## HfTa3C4 [R-3m], neutral H interstitial, under +3% of biaxial strain in the (111) plane, 32-atom cell, from the pure elements
DFT-PBE results
E_f: 1.4 eV

## BaSr2TiMoO8 [R3m, rhombohedral]
DFT-PBE results
remark: doubtful: the cell and its end members may not have kept one structure
energy relative to the composition-weighted average of Ba3TiMoO8 and Sr3TiMoO8 in their R3m forms: 9.732 meV atom⁻¹